Simulation summary

| formula | symmetry | method | result |
|---|---|---|---|
| Ca2CuAg | Amm2 | r2SCAN meta-GGA | interband part of Im ε(ω) at a photon energy of 0.5 eV 35; interband part of Im ε(ω) at a photon energy of 0.75 eV 44; interband part of Im ε(ω) at a photon energy of 1 eV 25; interband part of Im ε(ω) at a photon energy of 1.25 eV 15; interband part of Im ε(ω) at a photon energy of 1.5 eV 12; interband part of Im ε(ω) at a photon energy of 2 eV 11 |
| MgRuCuZn | No. 47 | r2SCAN meta-GGA | interband part of Im ε(ω) at a photon energy of 0.5 eV 13; interband part of Im ε(ω) at a photon energy of 0.75 eV 11; interband part of Im ε(ω) at a photon energy of 1 eV 14; interband part of Im ε(ω) at a photon energy of 1.25 eV 22; interband part of Im ε(ω) at a photon energy of 1.5 eV 21; interband part of Im ε(ω) at a photon energy of 2 eV 19 |
| V3RhIr2 | P4/mmm | r2SCAN meta-GGA | interband part of Im ε(ω) at a photon energy of 3 eV 27; interband part of Im ε(ω) at a photon energy of 5 eV 11 |
| CaPd2As2 | P4/mmm | r2SCAN meta-GGA | interband part of Im ε(ω) at a photon energy of 0.5 eV 73; interband part of Im ε(ω) at a photon energy of 0.75 eV 26; interband part of Im ε(ω) at a photon energy of 1 eV 16; interband part of Im ε(ω) at a photon energy of 1.25 eV 14; interband part of Im ε(ω) at a photon energy of 1.5 eV 12; interband part of Im ε(ω) at a photon energy of 2 eV 12 |